1. K3NaC4N4 (Fmm2): r2SCAN highest zone-center phonon frequency of the computed cell 2154 cm-1
2. MoWOF8 (Cm): rVV10 (remark: doubtful: the cells may be in different spin or electronic states, so their differences needn't come from the stated change) highest zone-center phonon frequency of the computed cell 785.0 cm-1, mixing enthalpy with respect to C2/m W2OF8 and C2/m Mo2OF8 -34.03 meV per atom
3. BaMgCdSb2 (F222): HSEsol highest zone-center phonon frequency of the computed cell 244.1 cm-1
4. Mg2ZnBe3As3H3 (No. 146): PET-OMat-S (machine-learned potential) highest zone-center phonon frequency of the computed cell 1564 cm-1
5. FePd2Pt (No. 123): EAM (force field) highest zone-center phonon frequency of the computed cell 242.0 cm-1, mixing enthalpy with respect to Pm-3m FePt3 and Pm-3m FePd3 40.48 meV per atom
6. Sc2CoGa (No. 123): r2SCAN (remark: doubtful) highest zone-center phonon frequency of the computed cell 265.7 cm-1
7. Sc2InGa2N5 (C2/m): r2SCAN highest zone-center phonon frequency of the computed cell 671.1 cm-1
8. CrNiAuPd (No. 47): SevenNet-0 (machine-learned potential) highest zone-center phonon frequency of the computed cell 209.8 cm-1